1. gas-phase dissociative electron attachment e⁻ + LaHEt2 → LaHEt + C2H5⁻: B2GP-PLYP-D3(BJ)//ωB97X-D3(BJ) (remark: not checked against measurements) thermochemical threshold energy at 0 K 3.00 eV
2. In-Ga-Zn oxide (amorphous, 1:3:6 metal atomic ratio), O atom (bonded to 1 Ga and 3 Zn at 1.93 to 2.09 Å), undefected host, quenched structure no. 1: r²SCAN (remark: such values missed their lab check; a learned potential made the glass; the sign means little, as η is near 1) quadrupole coupling C_Q of ¹⁷O -1.27 MHz, field-gradient asymmetry η 0.92
3. splitting of AlH2(CH2CHCH2)* into AlH2* + CH2CHCH2* on the mixed aluminum/cobalt-terminated CoAl(110) surface: optB88-vdW//rev-vdW-DF2 (remark: this method puts whole depositions too far uphill) reaction energy (each species adsorbed separately) -0.14 eV
4. amorphous SiO2 with a surface OH density of 4.1 nm⁻², N atom (in a molecule with no bond to the surface; bonded to 2 C and Hf; one of 3 alike) of intact adsorbed HfCp(NMe2)3, θ = 0.69 nm⁻²: PBEsol ΔSCF on r2SCAN+rVV10 geometries (remark: its lab check passed, but had no case like this; one small patch, and a learned potential made the glass; the surface is metastable, as it has a lower form; at best metastable, as a reacted form is lower) core-level N 1s binding energy (from the vacuum level of the adsorbate-free surface, calibrated to one measured line) 403.60 eV